DFT results

According to LDA, MgZnO2 [Cm] (-1.5% uniaxial strain along [100]) has an average volume per atom of 11.6 Å3/atom.

According to Stillinger-Weber (force field), ordered CdS<sub>0.5</sub>Se<sub>0.5</sub> [P3m1] (under uniaxial strain of +1.5% in the [0001] direction) has an E<sub>strained</sub> − E<sub>unstrained</sub> of 1.793 meV per atom and an axial stress under uniaxial loading (tensile positive) of 1.443 GPa.

According to SevenNet-l3i5 (machine-learned potential), Zr<sub>2</sub>TiO<sub>6</sub> [Immm] has a formation enthalpy of -3.08 eV/atom.

When MnCo2Ga (Fm-3m) is measured, the ordered moment is 3 μB (L21, for Mn). At the PW91 level, Heusler MnCo2Ga [Fm-3m] shows a near-Fermi-level density of states (DOS, window half-width ≈ 0.2 eV) of 0.541 states/eV per atom, a mean carrier speed at the Fermi energy of 1.956 10⁵ m/s, a DOS spin polarization near E<sub>F</sub> of 75.52 % and a largest local spin magnetic moment μ<sub>spin</sub> of 2.623 Bohr magnetons.

According to MACE-MPA-0 (machine-learned potential), YPt<sub>2</sub>Si<sub>2</sub> [I4/mmm] has a formation enthalpy of -1.04 eV/atom.

At the MACE-MPA-0 (machine-learned potential) level, RbLiO [P6<sub>3</sub>/mmc] shows a K<sub>0</sub> of 47 GPa.

According to optB88-vdW, Al2AsSb [R3m] has a m<sub>e</sub>* of 0.09 mₑ.

According to HSE06@PBE, a sheet of Sb<sub>2</sub>Se<sub>2</sub>Te (uniaxial strain of +0.75% in the sheet plane, transverse to the shortest primitive vector) has a calculated smallest valence-to-conduction band gap at the same k-point of 1.504 eV.

At the PBE+D2 level, a sheet of tin diiodide (SnI<sub>2</sub>) shows a CBM depth below vacuum of 3.75 eV.

At the PBEsol level, Mg<sub>3</sub>PdAu<sub>8</sub> [P-4m2] shows a formation enthalpy of -0.25 eV/atom.

According to PET-OMat-S (machine-learned potential), SrCr2As2 [I4/mmm] (+1.2% uniaxial strain along [001]) (remark: doubtful: it relaxed to a cell whose proportions differ from the given one's by over 8%) has an E<sub>strained</sub> − E<sub>unstrained</sub> of 0.392 meV per atom and an axial stress under uniaxial loading (tensile positive) of 0.565 GPa.

At the LDA level, Cd<sub>3</sub>Pb<sub>5</sub>O<sub>8</sub> [Imm2] (remark: doubtful: it includes the strain energy of another functional's geometry) shows a formation enthalpy of -1.14 eV/atom.